[PBE+D3(BJ)] CuAu-ordered In0.5Ga0.5Sb (remark: without LO-TO splitting): ω_max(Γ) = 201 cm⁻¹
[HSE06@PBE] SnSi2O6 (C2), -0.8% equibiaxial strain in (001): calculated Eg (direct) = 5.286 eV
[r²SCAN] GaB5As6 (Pmm2): density = 5.279 g/cm^3, mean nearest-neighbor separation = 2.105 Å, lattice constant a = 3.473 Å, lattice parameter b = 10.51 Å, c-axis lattice parameter = 4.943 Å, mean distance d_avg of the 4 nearest atoms from the B site = 2.101 Å
[GGA-PBE] beta-CuCl, -1% equibiaxial strain in (0001): strain-induced change in total energy = 0.952 meV/atom, mean in-plane stress σ∥ (positive = tensile) = -0.596 GPa
[SevenNet-0 (machine-learned potential)] Pb2ZrTiO6 (P4/mmm), at p = 6 GPa: average volume per atom = 13.3 Å³ per atom
[MACE-MPA-0 (machine-learned potential)] NaLiTi2O4 (C2/m), -2% equibiaxial strain in (001): average volume per atom = 10.0 Å³ per atom
[PET-MAD-S 1.6 (machine-learned potential)] ScInO3 (R3c), -1.2% equibiaxial strain in (0001): strain-induced change in total energy = 3.807 meV/atom, mean in-plane stress σ∥ (positive = tensile) = -4.233 GPa
[PBE0@PBE] wurtzite AlN, +0.8% equibiaxial strain in (11-20): calculated band gap = 6.10 eV [experiment: unstrained AlN (wurtzite, P63mc): band gap = 6.2 eV (298 K)]
[rSCAN] BiScO3 (R3c): calculated Eg (direct) = 3.589 eV
[PW91] TiSSe, sheet: IP = 6.34 eV
[r²SCAN] Cs2Mn4Zn2O7 (P42/mnm): highest spin magnetic moment among all atomic sites = 4.410 Bohr magnetons
[GGA-PBEsol] Ru3Co6Ag5 (P3m1): near-Fermi-level density of states (DOS, window half-width ≈ 0.4 eV) = 0.994 states/eV per atom, spin polarization around the Fermi energy = -24.55 %, highest spin magnetic moment among all atomic sites = 1.667 Bohr magnetons